At the PBEsol level, CrN<sub>4</sub>Sc<sub>3</sub> (P2/c) (lattice fixed to that of Sc<sub>3</sub>MoN<sub>4</sub>) shows an average DOS within approximately ±0.4 eV of the Fermi level of 0.236 states/eV per atom, a spin polarisation near the Fermi level of 60.46 % and a maximum atom-resolved spin moment of 2.439 Bohr magnetons. According to PBEsol, Mo<sub>8</sub>Nb (I4/mmm) has a cell volume per atom of 15.5 Å3/atom. According to r2SCAN+D3(BJ), Al<sub>2</sub>Cl<sub>2</sub>SSe (Pm) (uniaxial strain ∥ [010]: -2.4%) has a computed energy gap of 4.01 eV. At the r2SCAN level, InSn<sub>3</sub>Y<sub>12</sub> (P4/mmm) shows an average DOS within approximately ±0.4 eV of the Fermi level of 1.301 states/eV per atom. According to PBEsol, HgLa<sub>2</sub>O<sub>2</sub>PdSb<sub>2</sub> (P-4m2) has an E<sub>form</sub> of -1.76 eV/atom. At the MVS level, Ag9Au (P4/m) shows an average DOS within approximately ±0.2 eV of the Fermi level of 0.257 states/eV per atom. At the SCAN level, hcp Cu (P63/mmc) shows an average DOS within approximately ±0.2 eV of the Fermi level of 0.313 states/eV per atom and a mean Fermi velocity ⟨v<sub>F</sub>⟩ of 9.979 10⁵ m/s. According to BEEF-vdW, CuGaIn<sub>4</sub>O<sub>8</sub> (F-43m) (remark: doubtful: the average over energy may be far from the value at the Fermi level itself, and can even change the other way) has an average DOS within approximately ±0.4 eV of the Fermi level of 0.399 states/eV per atom and a spin polarisation near the Fermi level of -35.60 %. At the PBEsol level, Mo<sub>2</sub>Si<sub>2</sub>V (P4/mbm) ((001) in-plane biaxial strain of +2.4%) shows a cell volume per atom of 14.1 Å3/atom. According to MACE-MPA-0+D3(BJ) (machine-learned potential), LaPPbSe (R3m) has a softest optical mode frequency at q = 0 (negative if unstable) of 50.54 1/cm. According to HSE06, Ca2CdSeO6 (Fm-3m) has a cell volume per atom of 12.2 Å3/atom. At the SCAN level, B<sub>4</sub>V (Immm) shows an average DOS within approximately ±0.2 eV of the Fermi level of 0.317 states/eV per atom. At the r2SCAN level, SbB3P3As (Cm) shows a cell volume per atom of 17.1 Å3/atom. According to MS0, AgCu<sub>2</sub>O<sub>4</sub> (Imma) has an average DOS within approximately ±0.4 eV of the Fermi level of 0.412 states/eV per atom. According to r2SCAN+rVV10, S<sub>2</sub>Se<sub>2</sub>VW (P3m1) has a cell volume per atom of 18.8 Å3/atom. According to r2SCAN+rVV10, SSe<sub>7</sub>Ti<sub>3</sub>Zr (Cm) has an average DOS within approximately ±0.4 eV of the Fermi level of 0.243 states/eV per atom. At the HSE06 level, As<sub>2</sub>CsO<sub>8</sub>Ta (C2/m) ((010) in-plane biaxial strain of -1%) shows an electron effective mass of 1.03 m0. According to HSE06, Co<sub>8</sub>Fe (I4/mmm) (uniaxial strain ∥ [110]: +1%) has a computed energy gap of 0.00 eV. According to PBEsol, BiCo<sub>2</sub>Cu<sub>2</sub>In<sub>2</sub>Sb (P1) (P1 configuration, 67% heteroatomic pairs) has an average DOS within approximately ±0.4 eV of the Fermi level of 0.600 states/eV per atom and an energy relative to the Pm ordering of -2.217 meV/atom. According to PBEsol, Cu<sub>4</sub>GeS<sub>6</sub>Si (P1) has a computed energy gap of 0.49 eV. According to vdW-DF2, C<sub>2</sub>CoPu (Amm2) ((001) in-plane biaxial strain of +2.25%) has an average DOS within approximately ±0.2 eV of the Fermi level of 1.475 states/eV per atom, a mean Fermi velocity ⟨v<sub>F</sub>⟩ of 0.871 10⁵ m/s, a spin polarisation near the Fermi level of 90.21 % and a maximum atom-resolved spin moment of 5.088 Bohr magnetons. According to r2SCAN+D3(BJ), S<sub>2</sub>Se<sub>2</sub>TaV (R3m) has an E<sub>form</sub> of -1.02 eV/atom. According to PET-OMat-S+D3(BJ) (machine-learned potential), CuNCO (P21/m) (+1.5% biaxial strain in the (001) plane) has a cell volume per atom of 13.6 Å3/atom. At the PBEsol level, LaMnPdSb<sub>2</sub> (P4/nmm) shows an average DOS within approximately ±0.2 eV of the Fermi level of 0.657 states/eV per atom, a spin polarisation near the Fermi level of -28.55 % and a maximum atom-resolved spin moment of 2.472 Bohr magnetons. According to HSE06, Cl<sub>2</sub>HgSSb<sub>2</sub>Se (Cm) ((100) in-plane biaxial strain of +2%) has a computed E<sub>g</sub>^dir of 1.989 eV. At the HSE06+BSE level, yttrium oxytelluride (Y<sub>2</sub>O<sub>2</sub>Te) (I4/mmm) ((110) in-plane biaxial strain of -1%) shows an E<sub>b</sub>^exc of the direct-exciton ground state of 0.366 eV, an E<sub>opt</sub> (first bright exciton) of 2.639 eV and a 589 nm refractive index with excitonic contributions included of 2.951. At the PBEsol+DMFT level, Ir<sub>2</sub>NiRu<sub>5</sub> (R-3m) (lattice fixed to that of Ru<sub>5</sub>Co<sub>2</sub>Ni) shows a largest local d moment surviving at long times in the paramagnet of 0.264 Bohr magnetons, a maximum instantaneous local moment of a d shell of 1.579 Bohr magnetons and a mass enhancement m*/m of 1.266. According to PET-OMat-S (machine-learned potential), Au<sub>6</sub>Ni (R-3m) has a softest optical mode frequency at q = 0 (negative if unstable) of 40.79 1/cm. At the MACE-MPA-0 (machine-learned potential) level, As<sub>2</sub>Be<sub>2</sub>Ge<sub>2</sub>PSb (P1) (P1 configuration, 58% heteroatomic pairs) shows a bulk modulus B<sub>0</sub> of 69 GPa. At the r2SCAN level, F<sub>4</sub>MnZn (Pnc2) (remark: not the ground state; doubtful) shows a hole effective mass (harmonic mean over directions) of 3.392 m0. At the BEEF-vdW level, Ru2Co5Ni (I4/mmm) (remark: doubtful) shows a cell volume per atom of 11.9 Å3/atom. At the GLLB-SC level, CaNaAuGeS4 (C2) (-4.5% biaxial strain in the (010) plane) shows an electron effective mass of 0.55 m0.